DFT results

compound & space group & theory & DOS near E_F (about ±0.4 eV) [states/eV per atom] \\
\hline
Ni₅CoTe₈ & #216 & LAK & 0.575 \\
Sn₄CuAuPd₂ & #164 & vdW-DF3-opt2 & 0.363 \\